DFT results

Formula & System & Functional & Remark & log10 of net reaction events per site per second at 150 °C, disregarding competing reactions & log10 of net reaction events per site per second at 250 °C, disregarding competing reactions & log10 of net reaction events per site per second at 350 °C, disregarding competing reactions \\
\hline
a-SiO2 slab with 4.1 surface OH per nm² & reaction [C4H10O3P]* + Ru(dmbd)(CO)3 → [C4H10O3P]Ru(dmbd)(CO)2* + CO (Ru(dmbd)(CO)3 = tricarbonyl(2,3-dimethylbutadiene)ruthenium) at a full inhibitor layer of butylphosphonic acid (bound by BuPO3H2 + OH* → PC4H10O3* + H2O; 3.4 per nm²), 1.45 nm² cell, gas at 10 Pa & transition-state theory on ωB97M-V//r2SCAN+rVV10 & not checked against measurements; an unconfirmed saddle; one patch of a glass that a learned potential made; the slab has a lower form; with estimated vibrations & -9.0 & -7.5 & -6.4 \\